Calculations on copper substituting for cobalt at the coincidence interface of B20-structure CoSi(001) with Ta-terminated TaN(0001) of WC type (solute substitution for Co at a distance of 1.8 Å from the interface plane, one solute per 1.54 nm², 8:21 surface-cell coincidence, 0° rotation, strain on TaN -0.5% and -1.5%) with r2SCAN meta-GGA (remark: not checked against measurements; an idealized interface, with no sites tried inside the TaN; r2SCAN probably overstates its magnetism; the host has moments that may be an artifact; the interface was relaxed in a higher electronic state) yield a segregation energy relative to a substitutional site in bulk CoSi (negative = favorable segregation) of -0.48 eV.